Calculated properties

According to r2SCAN+rVV10, the reaction MoF6 → MoF5* + F* on clean TiN(100) surface (supercell area of 1.16 nm²) (remark: a structure isn't fully relaxed) has a Bader charge of the reacting Ti atom at the transition state of 1.92 e, a Bader charge of the reacting Mo atom at the transition state of 2.20 e and a Bader charge of the reacting F atom at the transition state of -0.72 e.